Simulation summary

Ag3In(PO4)2 [C2/m], (112) surface, ending in O over O, O and O by r2SCAN → outer atoms move out from slab middle (O) -0.17 Å
LaAu3F12 [R-3c], (10-14) surface, ending in F (out of AuF2) over F, AuF (out of AuF2) and F by r2SCAN → outer atoms move out from slab middle (F) -1.12 Å
BiPd6La [P4/mmm, tetragonal], (001)-oriented surface, terminated by half a plane of PdBi, with 2 Pd beneath by r2SCAN → outer atoms move out from slab middle (Bi) -0.33 Å, outer atoms move out from slab middle (Pd) -0.35 Å
Au2Ti [I4/mmm, tetragonal], (001)-oriented surface, Au-terminated, with Ti beneath by r2SCAN → outer atoms move out from slab middle (Au) 0.04 Å